DFT results

β-GaS, (0001) biaxial strain, ε∥ = -2.25% | PBE+D3(BJ) | computed largest energy gap near the Fermi level 1.744 eV | computed HOMO-LUMO energy gap ΔEHL 1.744 eV [measured: unstrained GaS (P63/mmc): band gap = 2.5 eV]
trigonal ZrV2N3 (P-3m1) | PBEsol | electronic density of states near the Fermi level (within about 0.2 eV) 0.683 states/eV per atom
rhombohedral Hg2STe (R3m), Sb_S defect, substitution level 1/7 | r2SCAN | electronic density of states near the Fermi level (within about 0.4 eV) 0.245 states/eV per atom
Rh (Fm-3m) | PBE | electronic density of states near the Fermi level (within about 0.4 eV) 1.345 states/eV per atom
CoP, (001)-cut slab, approximately 11 Å thick | PBE | electron work function 5.01 eV
orthorhombic Sc2GaN3 (Cmc21), Cd_Sc defect, substitution level 1/12 | PBE (remark: doubtful: it includes the strain energy of another functional's geometry) | ΔE_sub 5.62 eV
monoclinic InAlGaN3 (Cm) | PET-OMAD-S (machine-learned potential) | bulk modulus B0 165 GPa
hexagonal BN (P-6m2), isolated sheet, layer count 4 | LDA (remark: doubtful) | EA 1.95 eV [measured: BN (cubic, F-43m): electron affinity = -0.3 eV]